| Compound | Symmetry | System | Functional | Remark | Result |
|---|---|---|---|---|---|
| TiSrF5 | #15 | neutral Ti on the Sr site, 28-atom cell | DFT-PBEsol | - | net spin magnetic moment per cell 6 μ_B; largest local spin magnetic moment μ_spin 1.166 μ_B |
| molybdenum(IV) telluride | - | Al on the Mo site in a sheet, 1 in 12 | DFT-r2SCAN | - | net spin magnetic moment per cell 3 μ_B; largest local spin magnetic moment μ_spin 0.491 μ_B |
| LaCuSe2 | P21/c | P substituting for Se (3-fold site), 1 in 16 | vdW-DF-cx | doubtful | net spin magnetic moment per cell 0.000 μ_B; largest local spin magnetic moment μ_spin 0.000 μ_B |
| Bi2MnMgS4Cl2 | #12 | neutral Bi-site vacancy, 30-atom cell | r²SCAN+rVV10 | not the ground state | net spin magnetic moment per cell 12 μ_B; largest local spin magnetic moment μ_spin 4.122 μ_B |
| Ba2AuO2Br | R-3m | Te substituting for Br, 1 in 4 | DFT-r2SCAN | - | net spin magnetic moment per cell 1 μ_B; largest local spin magnetic moment μ_spin 0.378 μ_B |
| PdGeS3 | - | Au substituting for Pd in a sheet, 1 in 4 | MGGAC | doubtful | net spin magnetic moment per cell 0.500 μ_B; largest local spin magnetic moment μ_spin 0.185 μ_B |
| Ga7P4Sb3 | #8 | neutral Sb-site vacancy (site 2 of 3), 42-atom cell | SCAN+rVV10 | doubtful | net spin magnetic moment per cell 0.368 μ_B; largest local spin magnetic moment μ_spin 0.041 μ_B |
| La2CN3Cl | Cmmm | S substituting for Cl, 1 in 4 | DFT (LDA) | doubtful | net spin magnetic moment per cell 0.002 μ_B; largest local spin magnetic moment μ_spin 0.000 μ_B |
| Cs2TeCl4I2 | #139 | neutral Te-site vacancy, 36-atom cell | DFT (LDA) | - | net spin magnetic moment per cell 4 μ_B; largest local spin magnetic moment μ_spin 0.996 μ_B |
| cadmium indium oxide | #141 | Cr on the In site, 1 in 8 | DFT-PBEsol | doubtful: the moment doesn't fit the electron count, so bands are partly filled on this k-mesh | net spin magnetic moment per cell 2.889 μ_B; largest local spin magnetic moment μ_spin 2.456 μ_B |
| AuCsI4O12 | #5 | N on the O site (site 3 of 6), 4.17% N | DFT-r2SCAN | - | net spin magnetic moment per cell 1 μ_B; largest local spin magnetic moment μ_spin 0.719 μ_B |
| K2Mg2Si2O7 | P-31m | neutral Mg vacancy, 39-atom cell | r²SCAN+D3(BJ) | - | net spin magnetic moment per cell 2 μ_B; largest local spin magnetic moment μ_spin 0.222 μ_B |
| Ba4BiI5 | Immm | neutral I vacancy (4-fold site), 30-atom cell | r²SCAN+D3(BJ)-ATM | - | net spin magnetic moment per cell 1 μ_B; largest local spin magnetic moment μ_spin 0.041 μ_B |
| SnCaK2O4 | #10 | neutral K on the Ca site, 32-atom cell | DFT-PBEsol | - | net spin magnetic moment per cell 1 μ_B; largest local spin magnetic moment μ_spin 0.148 μ_B |
| Al11NaN12 | #1 | middle pair | r²SCAN+rVV10 | - | net spin magnetic moment per cell 4 μ_B; largest local spin magnetic moment μ_spin 0.564 μ_B |
| antifluorite CoLi6O4 | - | Mn on the Li site (site 2 of 2), 8.33% Mn | DFT-PBEsol | - | net spin magnetic moment per cell 10 μ_B; largest local spin magnetic moment μ_spin 3.453 μ_B |
| zirconium trisulphide | #11 | Fe on the S site (site 1 of 3), 2.78% Fe | DFT-r2SCAN | - | net spin magnetic moment per cell 2 μ_B; largest local spin magnetic moment μ_spin 2.583 μ_B |
| caesium hexafluorosilicate | #225 | Ga on the Si site, 1 in 4 | DFT-r2SCAN | - | net spin magnetic moment per cell 0.999 μ_B; largest local spin magnetic moment μ_spin 0.126 μ_B |
| AlN | Fm-3m | Pd substituting for Al, 1 in 27 | AK13 | - | net spin magnetic moment per cell 0.996 μ_B; largest local spin magnetic moment μ_spin 0.529 μ_B |
| Cd3InGaO6 | R3m | N substituting for O (site 5 of 6), 4.17% N | DFT-PBEsol | - | net spin magnetic moment per cell 0.970 μ_B; largest local spin magnetic moment μ_spin 0.390 μ_B |
| ScNiF5 | C2/c | neutral F vacancy (3-fold site), 28-atom cell | DFT-PBEsol | not the ground state | net spin magnetic moment per cell 7 μ_B; largest local spin magnetic moment μ_spin 1.682 μ_B |
| PtRb2Br2I4 | #139 | S on the Br site, 1 in 8 | r²SCAN+D3(BJ) | - | net spin magnetic moment per cell 1 μ_B; largest local spin magnetic moment μ_spin 0.544 μ_B |
| Zn8SSe7 | P1 | neutral Zn vacancy (site 4 of 6), 32-atom cell | DFT-PBEsol | doubtful | net spin magnetic moment per cell 0.446 μ_B; largest local spin magnetic moment μ_spin 0.077 μ_B |
| stannite-type CZGS | - | W on the Zn site, 1 in 4 | DFT-PBEsol | doubtful: the moment doesn't fit the electron count, so bands are partly filled on this k-mesh | net spin magnetic moment per cell 0.655 μ_B; largest local spin magnetic moment μ_spin 0.247 μ_B |
| B8 barium monoxide | - | Rb on the Ba site, 1 in 18 | vdW-DF-cx | - | net spin magnetic moment per cell 0.924 μ_B; largest local spin magnetic moment μ_spin 0.052 μ_B |
| ordered Cd0.25Zn0.75S0.75Se0.25 | #156 | neutral Cd-site vacancy, 32-atom cell | TM | doubtful: the moment doesn't fit the electron count, so bands are partly filled on this k-mesh | net spin magnetic moment per cell 0.829 μ_B; largest local spin magnetic moment μ_spin 0.110 μ_B |
| hexagonal indium zinc sulfide | #186 | neutral In-site vacancy (4-fold site), 42-atom cell | rev-vdW-DF2 | doubtful: the moment doesn't fit the electron count, so bands are partly filled on this k-mesh | net spin magnetic moment per cell 1.969 μ_B; largest local spin magnetic moment μ_spin 0.229 μ_B |
| zinc-blende gallium(III) antimonide | #216 | Na on the Ga site, 1 in 16 | DFT-r2SCAN | doubtful: the moment doesn't fit the electron count, so bands are partly filled on this k-mesh | net spin magnetic moment per cell 0.889 μ_B; largest local spin magnetic moment μ_spin 0.071 μ_B |
| Zn2Sc2O5 | #160 | Pb on the Sc site (5-fold site), 1 in 8 | DFT (LDA) | doubtful | net spin magnetic moment per cell 0.125 μ_B; largest local spin magnetic moment μ_spin 0.027 μ_B |
| TaN | P-62m | Cr substituting for Ta (6-fold site), 5.56% Cr | HISS | doubtful: the cells may differ in a second way, such as a distortion that only some of them made, so their differences needn't come from the stated change | net spin magnetic moment per cell 2.357 μ_B; largest local spin magnetic moment μ_spin 2.535 μ_B |
| 2H-tungsten(IV) selenide | #194 | Co on the W site, 1 in 8 | PBEsol+SOC | - | net spin magnetic moment per cell 1.027 μ_B; largest local spin magnetic moment μ_spin 0.730 μ_B; largest orbital moment magnitude on any atom 0.017 μ_B |
| double perovskite IrLa2NaO6 | - | neutral Li at an interstitial site, 40-atom cell | vdW-DF2 | - | net spin magnetic moment per cell 7 μ_B; largest local spin magnetic moment μ_spin 1.028 μ_B |